{"formula": "CoPtNi2Al2", "sg": "P4mm, no. 99", "case": "ruthenium substitutional on cobalt (RuCo), 1 out of 4", "xc": "r2SCAN+rVV10", "density of states within about 0.4 eV of the Fermi level [states/eV per atom]": 0.654, "spin polarisation near the Fermi level [%]": -19.62, "net spin moment of the cell [μB]": 6.351, "largest spin moment on one atom [μB]": 1.786}
{"formula": "Si4C", "sg": "Imm2, no. 44", "case": "gallium substitutional on silicon (GaSi) (site 2 of 5), 1 out of 40", "xc": "DFT-HSE06", "density of states within about 0.4 eV of the Fermi level [states/eV per atom]": 0.063}
{"formula": "CaRh2GaSi", "sg": "I4mm, no. 107", "case": "indium substitutional on gallium (InGa), 1 out of 5", "xc": "r2SCAN+D3(BJ)", "density of states within about 0.4 eV of the Fermi level [states/eV per atom]": 0.379}
{"formula": "Y6PtIn2", "sg": "P-62m, no. 189", "case": "tantalum substitutional on yttrium (TaY) (14-fold site), 1 out of 18", "xc": "v2-sregTM", "density of states within about 0.4 eV of the Fermi level [states/eV per atom]": 1.242}
{"formula": "ordered LaIn1.5Al0.5", "sg": "Fmmm, no. 69", "case": "zirconium substitutional on lanthanum (ZrLa) (14-fold site), 1 out of 12", "xc": "DFT-r2SCAN", "density of states within about 0.4 eV of the Fermi level [states/eV per atom]": 0.495}
{"formula": "SnSeTe", "sg": "Pnma, no. 62", "case": "bismuth substitutional on tin (BiSn), 1 out of 8", "xc": "DFT-HSE06", "density of states within about 0.4 eV of the Fermi level [states/eV per atom]": 0.176}
{"formula": "Pt3Al", "sg": "P4/mbm, no. 127", "xc": "r2SCAN+SOC", "density of states within about 0.4 eV of the Fermi level [states/eV per atom]": 0.517}
{"formula": "A15 Cr3Ge", "xc": "SG4", "density of states within about 0.4 eV of the Fermi level [states/eV per atom]": 0.764}
{"formula": "ZrB2", "sg": "P-3m1", "case": "Sc substituting for Zr, 1 in 18", "xc": "SOGGA", "density of states within about 0.4 eV of the Fermi level [states/eV per atom]": 0.077}
{"formula": "Y3RhPd2In2Sn", "sg": "Cm, no. 8", "case": "neutral tin on the indium site (SnIn), simulation box of 27 atoms", "xc": "MGGAC", "density of states within about 0.4 eV of the Fermi level [states/eV per atom]": 0.581}
{"formula": "Rh2Sb", "sg": "Pnma", "case": "(100) surface, 11.4 Å film", "xc": "N12", "density of states within about 0.4 eV of the Fermi level [states/eV per atom]": 0.878}
{"formula": "hP12-tungsten diboride", "case": "nickel substitutional on tungsten (NiW), 1 out of 16", "xc": "N12", "density of states within about 0.4 eV of the Fermi level [states/eV per atom]": 0.275}
{"formula": "platinum sesquisulfide (Pt2S3)", "sg": "R-3m, no. 166", "xc": "r2SCAN+D3(BJ)+SOC", "density of states within about 0.4 eV of the Fermi level [states/eV per atom]": 0.222}
{"formula": "L12 Fe3Pt", "sg": "Pm-3m", "case": "Ni substituting for Pt, 1 in 8", "xc": "r2SCAN+rVV10", "density of states within about 0.4 eV of the Fermi level [states/eV per atom]": 0.848, "spin polarisation near the Fermi level [%]": -73.90, "net spin moment of the cell [μB]": 74.28, "largest spin moment on one atom [μB]": 3.088}
{"formula": "MgMnPd14", "sg": "P4/mmm, no. 123", "case": "neutral palladium vacancy (VPd) (site 2 of 5), simulation box of 32 atoms", "xc": "r2SCAN+rVV10", "density of states within about 0.4 eV of the Fermi level [states/eV per atom]": 0.987, "spin polarisation near the Fermi level [%]": -15.81, "net spin moment of the cell [μB]": 15.23, "largest spin moment on one atom [μB]": 4.273}
{"formula": "Hf2ScPt2Ag3", "sg": "Amm2, no. 38", "xc": "DFT-r2SCAN", "density of states within about 0.4 eV of the Fermi level [states/eV per atom]": 0.484, "shear modulus (Hill average) [GPa]": 53.45, "Young's modulus (Hill average) [GPa]": 140.7, "energy of mixing from Sc3Pt2Ag3 and Hf3Pt2Ag3 in the P-62m structure [meV/atom]": -6.815, "Poisson's ratio (Hill average)": 0.316, "longitudinal speed of sound in a polycrystal [km/s]": 4.026}
{"formula": "MoAl12", "sg": "Im-3, no. 204", "case": "tungsten substitutional on molybdenum (WMo), 1 out of 4", "xc": "DFT-r2SCAN", "remark": "doubtful", "density of states within about 0.4 eV of the Fermi level [states/eV per atom]": 0.299}
{"formula": "Cu4MnNiGe2S8", "sg": "Amm2", "xc": "WC", "density of states within about 0.4 eV of the Fermi level [states/eV per atom]": 0.402, "spin polarisation near the Fermi level [%]": 0.55, "largest spin moment on one atom [μB]": 4.255}
{"formula": "Hf2Mo2C3Si", "sg": "P3m1, no. 156", "case": "phosphorus substitutional on carbon (PC) (site 1 of 6), doped with 5.56% phosphorus", "xc": "DFT-HSE06", "density of states within about 0.4 eV of the Fermi level [states/eV per atom]": 0.289}
{"formula": "Cu3SbSe4", "sg": "I-42m, no. 121", "xc": "MS-PBEl", "density of states within about 0.4 eV of the Fermi level [states/eV per atom]": 0.339}
{"formula": "HfV3Ga2N2", "sg": "P3m1, no. 156", "xc": "HSE12s", "density of states within about 0.4 eV of the Fermi level [states/eV per atom]": 0.471}
{"formula": "TaMo3S6Se2", "sg": "P-6m2, no. 187", "case": "neutral selenium vacancy (VSe), simulation box of 48 atoms", "xc": "GFN1-xTB (tight binding)", "remark": "doubtful: it relaxed to a cell whose proportions differ from the given one's by over 8%", "density of states within about 0.4 eV of the Fermi level [states/eV per atom]": 0.260}
{"formula": "CaPdCuZn", "sg": "R3m, no. 160", "case": "lanthanum substitutional on calcium (LaCa), 1 out of 8", "xc": "DFT-HSE06", "density of states within about 0.4 eV of the Fermi level [states/eV per atom]": 0.350}
{"formula": "VBr2I", "sg": "Cmcm, no. 63", "case": "neutral bromine vacancy (Vac_Br), simulation box of 32 atoms", "xc": "r2SCAN+D3(BJ)-ATM", "density of states within about 0.4 eV of the Fermi level [states/eV per atom]": 0.398, "spin polarisation near the Fermi level [%]": 99.68, "net spin moment of the cell [μB]": 17, "largest spin moment on one atom [μB]": 2.124}
{"formula": "Nb4GeC2Sb", "sg": "P-6m2, no. 187", "case": "aluminum substitutional on germanium (AlGe), 1 out of 4", "xc": "HSE03", "density of states within about 0.4 eV of the Fermi level [states/eV per atom]": 0.404}
{"formula": "LaRh4Ge2", "sg": "P4_2/mnm, no. 136", "case": "neutral lanthanum vacancy (VLa), simulation box of 28 atoms", "xc": "DFT-r2SCAN", "density of states within about 0.4 eV of the Fermi level [states/eV per atom]": 0.639}
{"formula": "LaY2IrO7", "sg": "Cmcm, no. 63", "xc": "AM05", "density of states within about 0.4 eV of the Fermi level [states/eV per atom]": 0.390, "spin polarisation near the Fermi level [%]": -25.50, "largest spin moment on one atom [μB]": 1.115}
{"formula": "Sc4RuIr3", "sg": "I4/mmm", "xc": "r2SCAN+D3(BJ)-ATM+SOC", "density of states within about 0.4 eV of the Fermi level [states/eV per atom]": 0.285}
{"formula": "ordered Sr0.25Ca0.75Mg", "sg": "P4/mmm, no. 123", "case": "neutral calcium vacancy (VCa) (site 1 of 3), simulation box of 32 atoms", "xc": "DFT-r2SCAN", "density of states within about 0.4 eV of the Fermi level [states/eV per atom]": 0.835}
{"formula": "HfWTi2O8", "sg": "C2", "xc": "DFT-HSE06", "remark": "doubtful: the cells may be in different spin or electronic states, so their differences needn't come from the stated change", "density of states within about 0.4 eV of the Fermi level [states/eV per atom]": 0.109, "spin polarisation near the Fermi level [%]": 99.26, "largest spin moment on one atom [μB]": 0.580}
{"formula": "MgAl11N8As4", "sg": "Cm, no. 8", "case": "closely spaced impurity pair", "xc": "HSE12s", "density of states within about 0.4 eV of the Fermi level [states/eV per atom]": 0.069}
{"formula": "Fe4Co4PtNi", "sg": "P4mm, no. 99", "xc": "DFT-r2SCAN", "density of states within about 0.4 eV of the Fermi level [states/eV per atom]": 0.468, "spin polarisation near the Fermi level [%]": -45.49, "largest spin moment on one atom [μB]": 3.095}